Simulation summary

crystal	symmetry	functional	max abs(m) in Fe atomic spheres [Bohr magnetons]	max abs(m) in V atomic spheres [Bohr magnetons]
VFeP	Pnma	HSE06	1.33	1.33